Crystal, Space group, System, Method, Remark, Mean outward NN displacement Δr around the defect [angstrom], Largest displacement of a host atom [angstrom]
Ba3Zn4Ga2, C2/m, "neutral missing Ga atom, 27-atom simulation cell", r2SCAN meta-GGA, -, 0.396, 0.408
BaScAsO5, C2/c, "neutral missing As atom, 32-atom simulation cell", HSE06 hybrid DFT, -, 0.852, 1.198
Hf3Nb3TiC7, Cm, "neutral C vacancy (site 3 of 7), 42-atom cell", r2SCAN meta-GGA, -, 0.118, 0.156
Ag6Cu5Al, Amm2, "neutral missing Cu atom (next to 4 Ag, 2 Al and 6 Cu), 36-atom simulation cell", r2SCAN meta-GGA, -, 0.015, 0.208
WRuO4, Cmmm, "neutral Ru-on-W antisite, 24-atom simulation cell", r2SCAN meta-GGA, -, 0.055, 0.126
MoPd6Zn, P4/mmm, "neutral missing Zn atom, 32-atom simulation cell", r2SCAN meta-GGA, -, 0.000, 0.053
Ba2Ag4BiAs3, P-4m2, "neutral As vacancy (4-fold site), 30-atom cell", r2SCAN meta-GGA, -, 0.177, 0.212
PbCd2Te3, Cm, "neutral missing Te atom (site 2 of 6), 36-atom simulation cell", HSE06 hybrid DFT, -, -0.429, 2.182
K3Ta2FeO9, P-3m1, "neutral missing K atom (site 1 of 2), 30-atom simulation cell", r2SCAN meta-GGA, -, 0.005, 0.064
Sc2Ga3Al3N8, Pm, "neutral Al-on-Ga antisite (site 1 of 3), 32-atom simulation cell", r2SCAN meta-GGA, -, -0.051, 0.054
Ca3Cu3Zn8, C2/m, "neutral missing Zn atom (5-fold site), 28-atom simulation cell", r2SCAN meta-GGA, -, 0.095, 0.265
Ta4IrC2, Cmcm, "neutral Ta-on-Ir antisite, 42-atom simulation cell", r2SCAN meta-GGA, -, 0.029, 0.080
BaMgCu, P4/nmm, "neutral missing Cu atom, 24-atom simulation cell", r2SCAN meta-GGA, -, 0.044, 0.075
Hg3Zn2Se2Te3, Cm, "neutral missing Zn atom (next to 2 Se and 2 Te), 30-atom simulation cell", r2SCAN meta-GGA, -, -0.092, 0.306
NiGaAlO4, Imma, "neutral O vacancy (next to 1 Al, 1 Ga and 2 Ni), 28-atom cell", r2SCAN meta-GGA, not the ground state, -0.099, 0.281
Cd5S2SeTe2, Cm, "neutral Se-on-S antisite (site 1 of 2), 30-atom cell", HSE06 hybrid DFT, -, 0.086, 0.090
In3Ga4AlN8, R3m, "neutral missing In atom (site 3 of 3), 48-atom simulation cell", r2SCAN meta-GGA, -, 0.068, 0.205
EuMg2Sb2, P-3m1, "neutral Mg-on-Eu antisite, 30-atom cell", DFT (PBEsol), -, -0.094, 0.095
PtPdSi, Pnma, "neutral missing Pd atom, 24-atom simulation cell", r2SCAN meta-GGA, -, -0.019, 0.099
AuCu3, P6_3/mmc, "neutral missing Au atom, 24-atom simulation cell", r2SCAN meta-GGA, -, -0.059, 0.063
CuMn2Se4, Fd-3m, "neutral Se-on-Cu antisite, 28-atom simulation cell", r2SCAN meta-GGA, -, 0.187, 0.231
LaNi2Al3, P6/mmm, "neutral La vacancy, 36-atom cell", r2SCAN meta-GGA, -, -0.067, 0.193
BaAuSb, P6_3/mmc, "neutral missing Sb atom, 24-atom simulation cell", r2SCAN meta-GGA, -, 0.066, 0.066
SbS, P-3m1, "neutral S-on-Sb antisite (site 3 of 3), 36-atom simulation cell", rev-vdW-DF2, -, 0.030, 0.098
Y3PtAuAgIn3, P3, "neutral In-on-Y antisite, 27-atom simulation cell", r2SCAN meta-GGA, -, -0.015, 0.096
Y3Ni8Ag, Cm, "neutral Y-on-Ni antisite (site 2 of 4), 36-atom simulation cell", r2SCAN meta-GGA, -, 0.089, 0.174
La6Al2O, Fm-3m, "neutral Al-on-La antisite, 36-atom simulation cell", r2SCAN meta-GGA, -, -0.673, 0.673
Mn2V2O7, P-1, "neutral V vacancy, 66-atom cell", r2SCAN meta-GGA, -, 0.256, 0.905
CoNi4, R-3m, "neutral Co vacancy, 35-atom cell", DFT (PBEsol), -, -0.024, 0.031
V2Ir3Pt3, P-6m2, "neutral Pt-on-vanadium antisite (site 2 of 2), 24-atom simulation cell", r2SCAN meta-GGA, -, 0.036, 0.048
Pb3Hf2SnO9, P3m1, "neutral missing Hf atom (site 2 of 2), 30-atom simulation cell", r2SCAN meta-GGA, -, 0.133, 0.788
PdZn3, I4/mmm, "neutral missing Zn atom (site 1 of 2), 36-atom simulation cell", r2SCAN meta-GGA, -, -0.036, 0.081